DFT results

monoclinic Ti4Se5S3 in Pm, using the Hf4Se5S3 cell parameters
functional: rVV10
calculated direct band gap: 0.281 eV

orthorhombic SnCdO2 in Pmm2, external pressure of 4 GPa
functional: HISS
calculated direct band gap: 1.635 eV
hole conductivity effective mass (directional harmonic mean): 0.497 m0

orthorhombic SnClI in Pnma
functional: rev-vdW-DF2
calculated direct band gap: 2.402 eV

triclinic SnTiSe4O12 in P-1
functional: HSE06 hybrid DFT
calculated direct band gap: 4.345 eV

wurtzite zinc selenide, -2.25% strain along the [1-100] axis, no transverse cell relaxation
functional: GW (G₀W₀@HSE06)
calculated direct band gap: 2.898 eV
measured: unstrained ZnSe (wurtzite, P63mc): band gap 2.83 eV

rhombohedral Be2HgMgTe4 in R3m
functional: PBE0
calculated direct band gap: 2.328 eV

rhombohedral ZnHgCd3S5 in R3m
functional: GW (G₀W₀@r²SCAN)
calculated direct band gap: 1.460 eV

Sn3Si3N8 in C2, +0.5% uniaxial strain along [001]
functional: GW (G₀W₀@r²SCAN)
calculated direct band gap: 3.019 eV